{"formula": "Au2 F5", "sg": "C2/c, No. 15", "xc": "r²SCAN", "volume [Å³/atom]": 15.7}
{"formula": "As1 Be2 H2 Rb1", "sg": "Cmcm, No. 63", "xc": "r²SCAN", "volume [Å³/atom]": 17.1}
{"formula": "Hf1 Se6 U2", "sg": "C2/m, No. 12", "xc": "r2SCAN+rVV10", "volume [Å³/atom]": 29.0}
{"formula": "C10H8Er2N4O14S", "sg": "C2/c, No. 15", "xc": "r2SCAN+rVV10", "volume [Å³/atom]": 10.7}
{"formula": "Ba1 C4 Mn3 O12", "sg": "R32, No. 155", "xc": "r2SCAN+U", "volume [Å³/atom]": 11.8}
{"formula": "Fr2NpBr6", "sg": "Fm-3m", "xc": "r2SCAN+rVV10", "volume [Å³/atom]": 37.7}
{"formula": "Ge4 Pd4 Sr3", "sg": "Immm, No. 71", "xc": "r²SCAN", "volume [Å³/atom]": 22.0}
{"formula": "Ga1 In4 Zn1", "sg": "I422, No. 97", "xc": "r²SCAN", "volume [Å³/atom]": 23.0}
{"formula": "C9H14O6", "sg": "P2_1, No. 4", "xc": "r2SCAN+rVV10", "volume [Å³/atom]": 7.7}
{"formula": "Al2 Bi6 Ca5", "sg": "Pbam, No. 55", "xc": "r2SCAN+rVV10", "volume [Å³/atom]": 30.5}
{"formula": "Dy3 Ga8 Ir3", "sg": "Immm, No. 71", "xc": "r²SCAN", "volume [Å³/atom]": 17.8}
{"formula": "Au2 La3 Pd4", "sg": "C2/m, No. 12", "xc": "r²SCAN", "volume [Å³/atom]": 23.0}
{"formula": "Ta3Nb3B4", "sg": "Amm2", "xc": "r²SCAN", "volume [Å³/atom]": 12.6}
{"formula": "NdNi2Bi2", "sg": "P4/nmm", "xc": "r²SCAN", "volume [Å³/atom]": 21.6}
{"formula": "Ba6 Br2 S1 Se3", "sg": "C2/m, No. 12", "xc": "r2SCAN+rVV10", "volume [Å³/atom]": 34.9}
{"formula": "Ag5 Se5 Sn1", "sg": "C2/m, No. 12", "xc": "r²SCAN", "volume [Å³/atom]": 22.6}